{"formula": "La₃RhSn₃Ge₂ (lanthanum rhodium tin germanide)", "sg": "#189", "xc": "DFT (r2SCAN)", "density [g/cm³]": 7.49}
{"formula": "Au", "sg": "Im-3m", "expt.": "Au (phase not stated): density 19460 kg/m³ (100 K)", "xc": "DFT (r2SCAN)", "remark": "elastically unstable", "density [g/cm³]": 18.6}
{"formula": "Ba₂LaBiO₆ (barium lanthanum bismuth oxide)", "sg": "#148", "xc": "DFT (r2SCAN)", "density [g/cm³]": 7.00}
{"formula": "Y3Rh", "sg": "Pnma", "xc": "DFT (r2SCAN)", "remark": "elastically unstable", "density [g/cm³]": 5.63}
{"formula": "Sc3RhO", "sg": "I4/mcm", "xc": "DFT (r2SCAN)", "density [g/cm³]": 5.24}
{"formula": "intermetallic LaNi₃Au₂", "sg": "#191", "xc": "DFT (r2SCAN)", "density [g/cm³]": 11.6}
{"formula": "GaSnF5", "sg": "C2/c", "xc": "DFT (r2SCAN)", "density [g/cm³]": 4.81}
{"formula": "TeO₂", "sg": "#62", "expt.": "TeO2 (α (paratellurite), P41212): density 6 g/cm³ (single crystal)", "xc": "r2SCAN+rVV10", "remark": "elastically unstable", "density [g/cm³]": 6.24}